First-principles data

cubic scandium(III) oxide, aluminum on the scandium site (AlSc), on Sc bonded to 6 O at 2.12 Å on average, magnetization 1 μB per cell at charge +1 and 0 μB per cell at charge 0, not the lowest-energy form at charge +1
functional: DFT-HSE06
remark: the host itself traps this carrier about as well
donor level (+/0) above Ev: 0.36 eV
donor level (+/0) below Ec: 5.35 eV

palladium monosilicide in Pnma, No. 62, MnP structure with b < a < c, sheared on the (101) plane in the [010] direction, remaining stresses relaxed to zero
functional: DFT-r2SCAN
strain energy at 15.8% shear strain: 88.7 meV per atom
strain energy at 17.5% shear strain: 102.3 meV per atom

alpha-quartz GeO2 in P3121, Cu migration by the interstitial mechanism, path: the lowest for long-range travel along one line, charge +2
functional: DFT-r2SCAN
remark: a rival form or path lies close; not checked against measurements
ΔVm (> 0 if the migration barrier rises under compression): 2.3 Å^3

cobalt monoaluminide in Pm3̄m, No. 221, under equibiaxial tensile strain in the (110) plane, relaxed along the normal
functional: RPBE
average biaxial true stress at 0.8% equibiaxial strain: 2.81 GPa
average biaxial true stress at 2% equibiaxial strain: 6.54 GPa
average biaxial true stress at 4% equibiaxial strain: 11.6 GPa
average biaxial true stress at 6% equibiaxial strain: 15.5 GPa
average biaxial true stress at 8% equibiaxial strain: 18.4 GPa
average biaxial true stress at 10% equibiaxial strain: 20.3 GPa